First-principles data

Calculations on NbTaV2Si4 (Pmmm) with rSCAN yield a mean density of states in a window of roughly ±0.2 eV centred on E$_F$ of 0.545 states/eV per atom.

With PBE, we obtain for ordered GaP$_{0.5}$Sb$_{0.5}$ (R3m) (remark: doubtful) a mean density of states in a window of roughly ±0.2 eV centred on E$_F$ of 0.045 states/eV per atom.

Calculations on Nb1 Rh1 (Pmma) (+2% uniaxial deformation along [010], cell otherwise fixed) with PBE yield a mean density of states in a window of roughly ±0.2 eV centred on E$_F$ of 1.080 states/eV per atom and a Fermi velocity averaged over the Fermi surface of 3.800 10⁵ m/s.

Calculations on B2 CoFe with LDA yield a mean density of states in a window of roughly ±0.2 eV centred on E$_F$ of 0.893 states/eV per atom, a spin polarization P close to the Fermi level of -69.65 % and a maximum spin magnetic moment on a single atom of 2.527 μ_B. When it is measured, the ordered moment is 3 μB (CuZn type, for Fe, ordered state).

With LDA, we obtain for dihafnium silicide (R-3m) (in the unit cell of Ti$_2$Si) a mean density of states in a window of roughly ±0.2 eV centred on E$_F$ of 0.329 states/eV per atom.

With PBE, we obtain for AuAgIn6 (R-3m) (remark: doubtful) a mean density of states in a window of roughly ±0.2 eV centred on E$_F$ of 0.408 states/eV per atom.

With r2SCAN+rVV10, we obtain for P4 Te3 (R-3m) (remark: doubtful) a mean density of states in a window of roughly ±0.2 eV centred on E$_F$ of 0.146 states/eV per atom.

Calculations on SrCa6Si (P4/mmm) with PBE (remark: doubtful: the k-mesh, or the interpolation on it, may be too coarse) yield a mean density of states in a window of roughly ±0.2 eV centred on E$_F$ of 0.819 states/eV per atom.

Calculations on Mo1 N1 Ta1 (P4/nmm) with PBE yield a mean density of states in a window of roughly ±0.2 eV centred on E$_F$ of 0.259 states/eV per atom.

Calculations on ThCr2Si2-type LaPd$_2$As$_2$ (-1% (001) biaxial strain) with PBE yield a mean density of states in a window of roughly ±0.2 eV centred on E$_F$ of 0.306 states/eV per atom, a strain energy per atom of 1.324 meV atom⁻¹ and a mean in-plane normal stress in the tension-positive convention of -1.022 GPa.

With PBEsol, we obtain for face-centered cubic elemental ruthenium a mean density of states in a window of roughly ±0.2 eV centred on E$_F$ of 1.049 states/eV per atom and a Fermi velocity averaged over the Fermi surface of 6.917 10⁵ m/s.

Calculations on copper (under 3 GPa) with WC yield a mean density of states in a window of roughly ±0.2 eV centred on E$_F$ of 0.295 states/eV per atom and a Fermi velocity averaged over the Fermi surface of 10.94 10⁵ m/s.

Calculations on Mo1 Re1 S4 (P-6m2) with LDA yield a mean density of states in a window of roughly ±0.2 eV centred on E$_F$ of 0.613 states/eV per atom and a maximum spin magnetic moment on a single atom of 0.000 μ_B.

With PBE+D3(BJ), we obtain for Ag1 Ga1 S1 Se1 (P3m1) a mean density of states in a window of roughly ±0.2 eV centred on E$_F$ of 0.551 states/eV per atom.

Calculations on ordered NiGe$_{0.5}$Si$_{0.5}$ (Pmc2$_1$) (-1.2% (001) biaxial strain) with LDA yield a mean density of states in a window of roughly ±0.2 eV centred on E$_F$ of 0.274 states/eV per atom.

Calculations on Ni3CuAl4 (R-3m) (+2% biaxial strain in the (0001) plane) with PBEsol yield a mean density of states in a window of roughly ±0.2 eV centred on E$_F$ of 0.341 states/eV per atom, a strain energy per atom of 10.55 meV atom⁻¹ and a mean in-plane normal stress in the tension-positive convention of 6.825 GPa.

With r2SCAN, we obtain for C1 N1 Nb1 Ta1 (Pm) (uniaxially strained by +3% along [100]) a mean density of states in a window of roughly ±0.2 eV centred on E$_F$ of 0.497 states/eV per atom, a strain energy per atom of 4.378 meV atom⁻¹ and an applied uniaxial stress (σ > 0 for tension) of 3.712 GPa.

With rev-vdW-DF2, we obtain for ordered Si$_{2.5}$Sn$_{0.5}$C$_2$ (R3m) a mean density of states in a window of roughly ±0.2 eV centred on E$_F$ of 0.198 states/eV per atom.

Calculations on Al2 As1 N1 (P-4m2) with SCAN yield a mean density of states in a window of roughly ±0.2 eV centred on E$_F$ of 0.165 states/eV per atom and a Fermi velocity averaged over the Fermi surface of 4.348 10⁵ m/s.

Calculations on Mo3 Nb1 W2 (C2/m) (+1.6% (010) biaxial strain, out-of-plane dimension fixed) with rev-vdW-DF2 yield a mean density of states in a window of roughly ±0.2 eV centred on E$_F$ of 0.477 states/eV per atom.

Calculations on columbium (+2% (001) biaxial strain, out-of-plane dimension fixed) with PBEsol yield a mean density of states in a window of roughly ±0.2 eV centred on E$_F$ of 1.553 states/eV per atom, a Fermi velocity averaged over the Fermi surface of 5.456 10⁵ m/s and a mean in-plane normal stress in the tension-positive convention of 7.565 GPa.

Calculations on PrLaAl2Si2 (Imm2) with LDA (VWN) yield a mean density of states in a window of roughly ±0.2 eV centred on E$_F$ of 2.406 states/eV per atom, a spin polarization P close to the Fermi level of 87.01 % and a maximum spin magnetic moment on a single atom of 2.090 μ_B.

With rev-vdW-DF2, we obtain for Au4 Br2 Cl1 N3 (C2) (uniaxially strained by -1.5% along [100]) a mean density of states in a window of roughly ±0.2 eV centred on E$_F$ of 0.206 states/eV per atom.

Calculations on Ga2 Ge1 Te4 (R-3m) (under 4.5 GPa) with LDA yield a mean density of states in a window of roughly ±0.2 eV centred on E$_F$ of 0.491 states/eV per atom.